Computed values

We ran LAK on r2SCAN geometries on an O atom (bonded to 2 In and 2 Zn; to 1 In and 2 Zn without the defect; 3.43 Å from the defect) at interstitial H (charge -1; as a hydroxyl; nearest metals Zn at 2.4 Å, Zn at 2.5 Å, Zn at 2.6 Å, In at 3.1 Å and Ga at 3.3 Å) in amorphous InGaZnO4 of low density (5.24 g/cm³) (remark: such values missed their lab check; a learned potential made the glass; metals trap two of the electrons, and in HSE06 such forms are almost never as stable as charge +1; includes a lasting rearrangement of the glass; the sign means little, as η is near 1) and found that its ¹⁷O quadrupolar coupling constant C_Q is -3.36 MHz.